PBEsol gives the band of the Si-O stretch of O bonded to Hf and Si (one mode per cell) at the reacting site after the step Hf-O-H* + GaMe3 → Hf-O-GaMe2* + CH4 (earlier: HfCl4 binds at O-H and loses Cl as HCl, then H2O replaces the grafted group's Cl with OH, releasing HCl (three times)) on α-cristobalite SiO2(101) with 4.9 single silanols per nm² (1.6 nm² cell) (remark: the product may have lower forms) a bond length averaged over the stretching bonds of 1.622 angstrom.